compound  functional  remark  out-of-plane height of Ag above the monolayer's outer atomic plane in the 0 charge state [Å]  QB(Ag) at q = 0 [e]  total spin magnetisation (q = -1) [Bohr magnetons]  d(Ag–Se) to the nearest neighbour at q = -1 [Å]  out-of-plane height of Ag above the monolayer's outer atomic plane in the -1 charge state [Å]  QB(Ag) at q = -1 [e]
silver ad-atom on a single freestanding sheet of 2H-phase MoSe2  HSE06  such sites, shapes and spins missed their lab check  2.22  0.18  0.0  2.90  2.25  -0.03